Relaxed structures from a DFT study of BOC(CF3)(CHC(CF3)(O)) adsorbed on Rh(100)

They can include metastable forms and reference structures, such as a clean host or a free molecule. Learned potentials proposed many of the starting structures, and made any amorphous part.

A slab (BC5F6HO2Rh125), relaxed in rev-vdW-DF2 with the first 75 atoms held:
140
Lattice="13.4753 0 0 0 13.4753 0 0 0 25" pbc="T T F"
Rh 0 0 6
Rh 2.695 0 6
Rh 5.39 0 6
Rh 8.085 0 6
Rh 10.78 0 6
Rh 0 2.695 6
Rh 2.695 2.695 6
Rh 5.39 2.695 6
Rh 8.085 2.695 6
Rh 10.78 2.695 6
Rh 0 5.39 6
Rh 2.695 5.39 6
Rh 5.39 5.39 6
Rh 8.085 5.39 6
Rh 10.78 5.39 6
Rh 0 8.085 6
Rh 2.695 8.085 6
Rh 5.39 8.085 6
Rh 8.085 8.085 6
Rh 10.78 8.085 6
Rh 0 10.78 6
Rh 2.695 10.78 6
Rh 5.39 10.78 6
Rh 8.085 10.78 6
Rh 10.78 10.78 6
Rh 1.348 1.348 7.906
Rh 4.043 1.348 7.906
Rh 6.738 1.348 7.906
Rh 9.433 1.348 7.906
Rh 12.128 1.348 7.906
Rh 1.348 4.043 7.906
Rh 4.043 4.043 7.906
Rh 6.738 4.043 7.906
Rh 9.433 4.043 7.906
Rh 12.128 4.043 7.906
Rh 1.348 6.738 7.906
Rh 4.043 6.738 7.906
Rh 6.738 6.738 7.906
Rh 9.433 6.738 7.906
Rh 12.128 6.738 7.906
Rh 1.348 9.433 7.906
Rh 4.043 9.433 7.906
Rh 6.738 9.433 7.906
Rh 9.433 9.433 7.906
Rh 12.128 9.433 7.906
Rh 1.348 12.128 7.906
Rh 4.043 12.128 7.906
Rh 6.738 12.128 7.906
Rh 9.433 12.128 7.906
Rh 12.128 12.128 7.906
Rh 0 0 9.811
Rh 2.695 0 9.811
Rh 5.39 0 9.811
Rh 8.085 0 9.811
Rh 10.78 0 9.811
Rh 0 2.695 9.811
Rh 2.695 2.695 9.811
Rh 5.39 2.695 9.811
Rh 8.085 2.695 9.811
Rh 10.78 2.695 9.811
Rh 0 5.39 9.811
Rh 2.695 5.39 9.811
Rh 5.39 5.39 9.811
Rh 8.085 5.39 9.811
Rh 10.78 5.39 9.811
Rh 0 8.085 9.811
Rh 2.695 8.085 9.811
Rh 5.39 8.085 9.811
Rh 8.085 8.085 9.811
Rh 10.78 8.085 9.811
Rh 0 10.78 9.811
Rh 2.695 10.78 9.811
Rh 5.39 10.78 9.811
Rh 8.085 10.78 9.811
Rh 10.78 10.78 9.811
Rh 6.755 1.339 11.706
Rh 9.438 1.347 11.72
Rh 12.127 1.347 11.719
Rh 1.352 1.351 11.75
Rh 4.039 1.352 11.738
Rh 1.343 4.044 11.734
Rh 4.028 4.031 11.734
Rh 9.421 4.046 11.729
Rh 12.119 4.048 11.72
Rh 1.338 6.75 11.713
Rh 4.044 6.737 11.727
Rh 6.744 6.736 11.721
Rh 9.429 6.735 11.731
Rh 12.125 6.742 11.727
Rh 1.351 9.443 11.729
Rh 4.044 9.434 11.728
Rh 6.74 9.43 11.724
Rh 9.435 9.43 11.729
Rh 12.13 9.435 11.73
Rh 1.365 12.147 11.746
Rh 4.04 12.137 11.739
Rh 6.734 12.134 11.731
Rh 9.438 12.122 11.721
Rh 12.136 12.127 11.725
Rh 6.707 4.018 11.76
Rh 8.092 2.688 13.547
Rh 13.415 2.701 13.54
Rh 13.464 5.404 13.544
Rh 5.402 10.756 13.546
Rh 8.116 13.47 13.539
Rh 10.79 0.001 13.554
Rh 10.766 2.694 13.552
Rh 2.707 5.431 13.574
Rh 5.377 5.386 13.61
Rh 8.078 5.39 13.555
Rh 10.775 5.388 13.556
Rh 0.005 8.09 13.553
Rh 2.691 8.097 13.552
Rh 5.394 8.078 13.553
Rh 8.081 8.081 13.554
Rh 10.78 8.083 13.555
Rh 0.008 10.787 13.555
Rh 2.696 10.777 13.56
Rh 8.09 10.777 13.553
Rh 10.784 10.784 13.554
Rh 5.451 13.417 13.576
Rh 13.469 13.472 13.551
Rh 2.759 0.022 13.692
Rh 5.398 2.7 13.664
Rh 2.569 2.775 13.742
B 4.109 4.079 14.713
O 5.073 1.126 15.232
C 3.836 0.64 15.521
C 2.69 1.525 15.656
C 2.676 2.963 15.814
H 1.782 1.034 16.021
O 3.841 3.727 16.045
F 0.361 2.889 16.448
F 1.335 4.852 16.426
F 4.866 12.107 16.369
C 3.901 13.022 16.601
C 1.54 3.537 16.659
F 2.72 12.363 16.719
F 4.169 0.113 17.803
F 1.84 3.401 17.97

A slab (BC5F6HO2Rh125), relaxed in rev-vdW-DF2 with the first 75 atoms held:
140
Lattice="13.4753 0 0 0 13.4753 0 0 0 25" pbc="T T F"
Rh 0 0 6
Rh 2.695 0 6
Rh 5.39 0 6
Rh 8.085 0 6
Rh 10.78 0 6
Rh 0 2.695 6
Rh 2.695 2.695 6
Rh 5.39 2.695 6
Rh 8.085 2.695 6
Rh 10.78 2.695 6
Rh 0 5.39 6
Rh 2.695 5.39 6
Rh 5.39 5.39 6
Rh 8.085 5.39 6
Rh 10.78 5.39 6
Rh 0 8.085 6
Rh 2.695 8.085 6
Rh 5.39 8.085 6
Rh 8.085 8.085 6
Rh 10.78 8.085 6
Rh 0 10.78 6
Rh 2.695 10.78 6
Rh 5.39 10.78 6
Rh 8.085 10.78 6
Rh 10.78 10.78 6
Rh 1.348 1.348 7.906
Rh 4.043 1.348 7.906
Rh 6.738 1.348 7.906
Rh 9.433 1.348 7.906
Rh 12.128 1.348 7.906
Rh 1.348 4.043 7.906
Rh 4.043 4.043 7.906
Rh 6.738 4.043 7.906
Rh 9.433 4.043 7.906
Rh 12.128 4.043 7.906
Rh 1.348 6.738 7.906
Rh 4.043 6.738 7.906
Rh 6.738 6.738 7.906
Rh 9.433 6.738 7.906
Rh 12.128 6.738 7.906
Rh 1.348 9.433 7.906
Rh 4.043 9.433 7.906
Rh 6.738 9.433 7.906
Rh 9.433 9.433 7.906
Rh 12.128 9.433 7.906
Rh 1.348 12.128 7.906
Rh 4.043 12.128 7.906
Rh 6.738 12.128 7.906
Rh 9.433 12.128 7.906
Rh 12.128 12.128 7.906
Rh 0 0 9.811
Rh 2.695 0 9.811
Rh 5.39 0 9.811
Rh 8.085 0 9.811
Rh 10.78 0 9.811
Rh 0 2.695 9.811
Rh 2.695 2.695 9.811
Rh 5.39 2.695 9.811
Rh 8.085 2.695 9.811
Rh 10.78 2.695 9.811
Rh 0 5.39 9.811
Rh 2.695 5.39 9.811
Rh 5.39 5.39 9.811
Rh 8.085 5.39 9.811
Rh 10.78 5.39 9.811
Rh 0 8.085 9.811
Rh 2.695 8.085 9.811
Rh 5.39 8.085 9.811
Rh 8.085 8.085 9.811
Rh 10.78 8.085 9.811
Rh 0 10.78 9.811
Rh 2.695 10.78 9.811
Rh 5.39 10.78 9.811
Rh 8.085 10.78 9.811
Rh 10.78 10.78 9.811
Rh 1.346 1.346 11.729
Rh 6.739 1.348 11.725
Rh 9.434 1.348 11.732
Rh 12.126 1.342 11.731
Rh 4.041 1.354 11.725
Rh 1.353 4.041 11.725
Rh 12.128 4.038 11.722
Rh 6.746 4.05 11.747
Rh 9.427 4.051 11.74
Rh 1.349 6.737 11.723
Rh 4.051 6.724 11.746
Rh 6.733 6.739 11.732
Rh 9.434 6.736 11.737
Rh 12.138 6.729 11.705
Rh 1.342 9.437 11.729
Rh 4.04 9.431 11.725
Rh 6.737 9.434 11.735
Rh 9.429 9.431 11.715
Rh 12.123 9.435 11.731
Rh 1.342 12.127 11.732
Rh 4.037 12.131 11.723
Rh 6.732 12.134 11.714
Rh 9.436 12.123 11.736
Rh 12.128 12.129 11.731
Rh 4.06 4.061 11.756
Rh 10.806 5.386 13.539
Rh 5.35 8.112 13.546
Rh 13.473 8.078 13.549
Rh 5.383 10.803 13.543
Rh 2.696 0.001 13.555
Rh 8.082 -0.001 13.553
Rh -0.001 2.697 13.554
Rh 2.689 2.694 13.556
Rh 5.383 2.674 13.551
Rh 8.094 2.673 13.555
Rh 10.786 2.693 13.556
Rh 2.673 5.392 13.561
Rh 5.39 5.391 13.649
Rh 13.473 5.392 13.552
Rh 2.674 8.088 13.551
Rh 10.798 8.084 13.57
Rh 2.693 10.78 13.556
Rh 8.098 10.794 13.581
Rh 10.762 10.755 13.63
Rh 13.469 10.78 13.557
Rh 5.392 13.473 13.551
Rh 10.78 13.471 13.558
Rh 13.473 13.473 13.556
Rh 8.11 5.377 13.667
Rh 8.034 8.115 13.674
B 9.471 9.411 14.718
O 6.021 5.705 15.554
C 8.27 6.739 15.641
C 7.344 5.601 15.661
C 8.009 8.173 15.734
H 9.298 6.485 15.919
O 9.17 8.975 16.017
F 7.148 3.294 16.313
F 5.647 8.253 16.271
F 6.804 10.086 16.492
F 9.093 4.244 16.636
C 7.755 4.468 16.62
C 6.872 8.739 16.589
F 7.384 4.788 17.881
F 7.096 8.435 17.888

A slab (BC5F6HO2Rh125), relaxed in rev-vdW-DF2 with the first 75 atoms held:
140
Lattice="13.4753 0 0 0 13.4753 0 0 0 25" pbc="T T F"
Rh 0 0 6
Rh 2.695 0 6
Rh 5.39 0 6
Rh 8.085 0 6
Rh 10.78 0 6
Rh 0 2.695 6
Rh 2.695 2.695 6
Rh 5.39 2.695 6
Rh 8.085 2.695 6
Rh 10.78 2.695 6
Rh 0 5.39 6
Rh 2.695 5.39 6
Rh 5.39 5.39 6
Rh 8.085 5.39 6
Rh 10.78 5.39 6
Rh 0 8.085 6
Rh 2.695 8.085 6
Rh 5.39 8.085 6
Rh 8.085 8.085 6
Rh 10.78 8.085 6
Rh 0 10.78 6
Rh 2.695 10.78 6
Rh 5.39 10.78 6
Rh 8.085 10.78 6
Rh 10.78 10.78 6
Rh 1.348 1.348 7.906
Rh 4.043 1.348 7.906
Rh 6.738 1.348 7.906
Rh 9.433 1.348 7.906
Rh 12.128 1.348 7.906
Rh 1.348 4.043 7.906
Rh 4.043 4.043 7.906
Rh 6.738 4.043 7.906
Rh 9.433 4.043 7.906
Rh 12.128 4.043 7.906
Rh 1.348 6.738 7.906
Rh 4.043 6.738 7.906
Rh 6.738 6.738 7.906
Rh 9.433 6.738 7.906
Rh 12.128 6.738 7.906
Rh 1.348 9.433 7.906
Rh 4.043 9.433 7.906
Rh 6.738 9.433 7.906
Rh 9.433 9.433 7.906
Rh 12.128 9.433 7.906
Rh 1.348 12.128 7.906
Rh 4.043 12.128 7.906
Rh 6.738 12.128 7.906
Rh 9.433 12.128 7.906
Rh 12.128 12.128 7.906
Rh 0 0 9.811
Rh 2.695 0 9.811
Rh 5.39 0 9.811
Rh 8.085 0 9.811
Rh 10.78 0 9.811
Rh 0 2.695 9.811
Rh 2.695 2.695 9.811
Rh 5.39 2.695 9.811
Rh 8.085 2.695 9.811
Rh 10.78 2.695 9.811
Rh 0 5.39 9.811
Rh 2.695 5.39 9.811
Rh 5.39 5.39 9.811
Rh 8.085 5.39 9.811
Rh 10.78 5.39 9.811
Rh 0 8.085 9.811
Rh 2.695 8.085 9.811
Rh 5.39 8.085 9.811
Rh 8.085 8.085 9.811
Rh 10.78 8.085 9.811
Rh 0 10.78 9.811
Rh 2.695 10.78 9.811
Rh 5.39 10.78 9.811
Rh 8.085 10.78 9.811
Rh 10.78 10.78 9.811
Rh 1.346 1.346 11.73
Rh 9.431 1.347 11.728
Rh 12.124 1.337 11.729
Rh 4.04 1.35 11.729
Rh 6.736 1.35 11.724
Rh 1.35 4.039 11.727
Rh 4.047 4.045 11.731
Rh 6.732 4.045 11.721
Rh 9.431 4.043 11.727
Rh 12.137 4.031 11.713
Rh 1.356 6.732 11.72
Rh 4.054 6.734 11.729
Rh 9.447 6.749 11.733
Rh 12.132 6.736 11.734
Rh 1.348 9.434 11.719
Rh 4.037 9.434 11.72
Rh 6.72 9.441 11.706
Rh 9.437 9.428 11.738
Rh 12.124 9.43 11.75
Rh 1.339 12.129 11.725
Rh 4.037 12.134 11.721
Rh 6.741 12.121 11.731
Rh 9.436 12.118 11.74
Rh 12.11 12.109 11.746
Rh 6.768 6.762 11.76
Rh 8.073 0.024 13.546
Rh 0.011 5.376 13.544
Rh 0.061 8.08 13.541
Rh 5.383 8.093 13.547
Rh 5.359 10.786 13.539
Rh 5.385 0.003 13.553
Rh 10.78 0.004 13.56
Rh 2.695 2.697 13.555
Rh 5.395 2.699 13.554
Rh 8.082 2.703 13.553
Rh 10.785 2.683 13.552
Rh 13.47 2.691 13.553
Rh 10.768 5.35 13.574
Rh 2.701 5.392 13.556
Rh 5.397 5.39 13.555
Rh 8.098 5.395 13.61
Rh 2.709 8.086 13.552
Rh 0.006 10.784 13.551
Rh 2.685 10.78 13.554
Rh 8.024 10.838 13.576
Rh 2.691 13.472 13.554
Rh 13.468 13.468 13.555
Rh 10.906 8.007 13.74
Rh 8.077 8.08 13.663
Rh 10.717 10.759 13.693
B 9.366 6.702 14.712
O 8.397 9.652 15.233
C 9.634 10.139 15.523
C 10.782 9.258 15.655
C 10.799 7.819 15.812
O 9.634 7.055 16.044
H 11.687 9.752 16.022
F 12.141 5.932 16.428
F 13.114 7.896 16.443
F 8.598 12.146 16.371
C 9.566 11.233 16.604
C 11.936 7.248 16.657
F 10.745 11.895 16.721
F 9.298 10.667 17.806
F 11.638 7.387 17.968

A slab (BC5F6HO2Rh125), relaxed in rev-vdW-DF2 with the first 75 atoms held:
140
Lattice="13.4753 0 0 0 13.4753 0 0 0 25" pbc="T T F"
Rh 0 0 6
Rh 2.695 0 6
Rh 5.39 0 6
Rh 8.085 0 6
Rh 10.78 0 6
Rh 0 2.695 6
Rh 2.695 2.695 6
Rh 5.39 2.695 6
Rh 8.085 2.695 6
Rh 10.78 2.695 6
Rh 0 5.39 6
Rh 2.695 5.39 6
Rh 5.39 5.39 6
Rh 8.085 5.39 6
Rh 10.78 5.39 6
Rh 0 8.085 6
Rh 2.695 8.085 6
Rh 5.39 8.085 6
Rh 8.085 8.085 6
Rh 10.78 8.085 6
Rh 0 10.78 6
Rh 2.695 10.78 6
Rh 5.39 10.78 6
Rh 8.085 10.78 6
Rh 10.78 10.78 6
Rh 1.348 1.348 7.906
Rh 4.043 1.348 7.906
Rh 6.738 1.348 7.906
Rh 9.433 1.348 7.906
Rh 12.128 1.348 7.906
Rh 1.348 4.043 7.906
Rh 4.043 4.043 7.906
Rh 6.738 4.043 7.906
Rh 9.433 4.043 7.906
Rh 12.128 4.043 7.906
Rh 1.348 6.738 7.906
Rh 4.043 6.738 7.906
Rh 6.738 6.738 7.906
Rh 9.433 6.738 7.906
Rh 12.128 6.738 7.906
Rh 1.348 9.433 7.906
Rh 4.043 9.433 7.906
Rh 6.738 9.433 7.906
Rh 9.433 9.433 7.906
Rh 12.128 9.433 7.906
Rh 1.348 12.128 7.906
Rh 4.043 12.128 7.906
Rh 6.738 12.128 7.906
Rh 9.433 12.128 7.906
Rh 12.128 12.128 7.906
Rh 0 0 9.811
Rh 2.695 0 9.811
Rh 5.39 0 9.811
Rh 8.085 0 9.811
Rh 10.78 0 9.811
Rh 0 2.695 9.811
Rh 2.695 2.695 9.811
Rh 5.39 2.695 9.811
Rh 8.085 2.695 9.811
Rh 10.78 2.695 9.811
Rh 0 5.39 9.811
Rh 2.695 5.39 9.811
Rh 5.39 5.39 9.811
Rh 8.085 5.39 9.811
Rh 10.78 5.39 9.811
Rh 0 8.085 9.811
Rh 2.695 8.085 9.811
Rh 5.39 8.085 9.811
Rh 8.085 8.085 9.811
Rh 10.78 8.085 9.811
Rh 0 10.78 9.811
Rh 2.695 10.78 9.811
Rh 5.39 10.78 9.811
Rh 8.085 10.78 9.811
Rh 10.78 10.78 9.811
Rh 1.349 1.347 11.723
Rh 4.045 1.35 11.727
Rh 6.737 1.35 11.728
Rh 9.433 1.351 11.726
Rh 12.125 1.355 11.731
Rh 1.363 4.033 11.702
Rh 4.046 4.044 11.729
Rh 6.737 4.045 11.729
Rh 9.419 4.037 11.71
Rh 12.128 4.048 11.723
Rh 1.342 6.75 11.746
Rh 4.039 6.74 11.732
Rh 6.741 6.738 11.732
Rh 9.438 6.745 11.747
Rh 12.126 6.747 11.731
Rh 4.036 9.429 11.726
Rh 6.736 9.433 11.727
Rh 9.427 9.426 11.732
Rh 12.133 9.431 11.73
Rh 1.341 12.118 11.737
Rh 4.044 12.13 11.723
Rh 6.737 12.128 11.727
Rh 9.429 12.13 11.733
Rh 12.129 12.141 11.732
Rh 1.333 9.44 11.762
Rh 0.006 2.706 13.548
Rh 2.694 5.386 13.549
Rh 0.014 0.035 13.551
Rh 2.704 0.004 13.553
Rh 5.391 0 13.555
Rh 8.081 0.004 13.55
Rh 10.772 0.028 13.556
Rh 2.691 2.7 13.551
Rh 5.39 2.697 13.556
Rh 8.089 2.701 13.554
Rh 10.775 2.71 13.551
Rh 0.013 5.374 13.579
Rh 5.39 5.391 13.558
Rh 8.088 5.387 13.554
Rh 10.775 5.386 13.59
Rh 2.706 8.082 13.566
Rh 5.389 8.087 13.56
Rh 8.071 8.084 13.557
Rh 0.043 10.819 13.61
Rh 2.725 10.784 13.556
Rh 5.389 10.778 13.555
Rh 8.075 10.783 13.556
Rh 10.763 10.784 13.576
Rh 10.795 8.123 13.674
Rh 13.466 8.096 13.718
B 12.122 6.521 14.707
O 12.702 11.153 15.44
C 11.484 9.052 15.585
C 11.522 10.532 15.554
C 12.744 8.251 15.723
O 12.328 6.897 16.017
H 10.658 8.648 16.189
F 10.539 12.568 16.37
F 1.103 9.658 16.516
F 9.347 10.737 16.564
C 10.612 11.23 16.581
C 0.352 8.571 16.777
F 1.202 7.526 16.898
F 11.094 11.052 17.832
F 13.238 8.763 17.985
